compound	space group	system	theory	work function φ [eV]
W2Co3Ge	P63/mmc	(0001) surface, no spin	DFT-PBEsol	4.50